compound	space group	functional	remark	result
BiSc5Se4	Immm	r²SCAN	-	colour CIELAB (L*) 57; colour CIELAB (a*) 5; colour CIELAB (b*) -2; colour CIELAB (C*) 5
ScMgNi	No. 107	r²SCAN	-	mean Bader basin volume (Sc) 13.2 Å³; mean Bader basin volume (Mg) 10.5 Å³; mean Bader basin volume (Ni) 29.9 Å³
FrCu$_{3}$SeS	No. 156	r2SCAN+rVV10 shifted to the HSE06 gap	-	refractive index at long wavelengths 2.23; electronic permittivity 4.96; refractive index at 589 nm 2.44; birefringence at long wavelengths 0.225; birefringence at 589 nm 0.413; onset of direct absorption at 1 per μm 2.65 eV
Cs$_{2}$BeI$_{5}$	No. 8	r2SCAN+rVV10	-	volume 45.9 Å³/atom
MgMnPt$_{6}$	No. 123	r²SCAN	-	absorption of a small sphere in water (400 to 700 nm) 11 μm²/μm³; absorption of a small sphere in water (700 to 1350 nm) 4.0 μm²/μm³
YPt$_{2}$Zn$_{3}$	No. 191	r²SCAN	-	states at Fermi level with spin-orbit coupling 0.45 per eV per atom; cohesive energy with spin-orbit coupling 3.92 eV/atom
LaFe2Ni3	P6/mmm	r²SCAN	-	resistivity times mean free path along worst axis 23.0 ×10⁻¹⁶ Ω m²; spin polarisation of current 58 %
V3InC2	P63/mmc	r²SCAN	metallic, and in good metals electrons carry most of the heat	electronic thermal conductivity by Wiedemann Franz at 300 K 24 W/(m K); bulk over shear modulus 1.36; longitudinal sound speed 7.19 km/s; transverse sound speed 4.38 km/s; mean sound speed 4.84 km/s; Debye temperature 634 K; minimum lattice thermal conductivity 1.7 W/(m K)
CsCaNpCl$_{6}$	No. 163	HSE06	-	calculated band gap 3.93 eV
La$_{2}$NbPt$_{3}$Si$_{4}$	No. 115	r²SCAN	-	bulk modulus 145 GPa
V$_{3}$Cr$_{3}$B$_{4}$	No. 38	r²SCAN	-	states at the Fermi level 0.42 per eV per atom
Tl$_{2}$ZnSiSe$_{4}$	No. 121	r2SCAN+rVV10	-	distance to the next valence band 0.52 eV
C$_{12}$H$_{16}$Cl$_{2}$CuN$_{4}$O$_{4}$	No. 14	r2SCAN+rVV10	-	electrons per atom (filled shells, C 2p) 2.5; band centre from the valence band top (filled shells, C 2p) -5.54 eV; electrons per atom (filled shells, O 2p) 4.9; band centre from the valence band top (filled shells, O 2p) -4.34 eV; electrons per atom (filled shells, Cl 3p) 5.7; band centre from the valence band top (filled shells, Cl 3p) -1.46 eV
Mg$_{3}$Ag$_{4}$Al	No. 139	r²SCAN	-	volume 17.4 Å³/atom
FrTlH	No. 166	r2SCAN+rVV10	-	sunlight absorbed by an opaque piece 61 %; daylight through a 10 nm film 55 %; width of hyperbolic range 0.00 eV; mean interband ε2 from 800 to 2500 nm 15
Zr$_{2}$AlSn$_{3}$	No. 38	r²SCAN	-	reflectance (450 nm) 53 %; reflectance (550 nm) 52 %; reflectance (633 nm) 52 %; reflectance (650 nm) 52 %